When Cr3Co4Ge2 in P-3m1 is calculated with HSE06 (remark: doubtful: the cell isn't fully relaxed), the net moment is 1.10 μB/atom. When rhombohedral Ga4PAs2Sb in R3m is calculated with HSE06, the computed band gap is 0.37 eV. When rhombohedral TiTe2 in R-3m is calculated with optB86b-vdW, the density of states within about 0.2 eV of the Fermi level is 0.507 states/eV per atom and the mean Fermi velocity is 4.156 10⁵ m/s. We ran GGA-PBEsol on tetragonal LaPd5P in P4/mmm and found that its energy of formation is -0.68 eV/atom. We ran GGA-PBEsol on tetragonal BaS2 in I4/mcm and found that its computed smallest direct gap is 1.566 eV. When trigonal LaPtBiO6 in P312 is calculated with optB88-vdW, the computed smallest direct gap is 1.629 eV. When orthorhombic Na3Ba2CaP2As in Amm2 is calculated with MGGAC, the hole mass (harmonic mean over directions) is 0.496 m_e. When cubic Ca2PdAu in Fm-3m is calculated with HSE06 (remark: without LO-TO splitting), the top optical phonon is 208 cm-1. When monoclinic ReSeS in P2/m is calculated with r²SCAN+rVV10, the density is 8.437 g/cm³, the mean distance to the nearest neighbour is 2.405 Å, the lattice constant a is 5.776 Å, the lattice constant b is 3.207 Å, the lattice constant c is 12.69 Å and the β of the conventional cell is 95.18 °. We ran PET-OMAD-S (machine-learned potential) on TiSeTe in F-43m and found that its longitudinal speed of sound in a polycrystal is 3.388 km/s, its transverse speed of sound in a polycrystal is 1.685 km/s and its elastic Debye temperature is 196.0 K. When monoclinic Sr2SiF8 in C2/m (+3% strain applied along the [001] axis) is calculated with GGA-PBEsol, the energy relative to the unstrained cell is 4.036 meV/atom and the uniaxial stress, positive in tension is 2.975 GPa. When rhombohedral SnZn3Se2Te2 in R3m is calculated with HSE06, the computed smallest direct gap is 1.112 eV. We ran HSE06+D3(BJ) on Cu2SnCl6 in R3 and found that its elastic constant C13 is 7.59 GPa, its elastic constant C33 is 30.74 GPa, its elastic constant C44 is 5.40 GPa and its Poisson's ratio (Hill average) is 0.308. We ran LDA on trigonal BaPbSO6 in P312 and found that its lowest optical phonon at the zone centre (negative if imaginary) is 63.34 cm⁻¹, its mean electronic relative permittivity is 4.311 and its long-wavelength refractive index (mean over directions) is 2.076. When rhombohedral Hf2GaC in R-3m (+0.75% strain applied along the [11-20] axis) is calculated with r²SCAN, the volume is 16.2 Å³/atom. We ran r²SCAN on SnCuGe in F-43m and found that its shear modulus (Hill average) is 6.68 GPa, its Young's modulus (Hill average) is 19.52 GPa, its elastic constant C11 is 116.5 GPa, its elastic constant C12 is 66.87 GPa, its elastic constant C44 is 1.56 GPa and its Poisson's ratio (Hill average) is 0.461.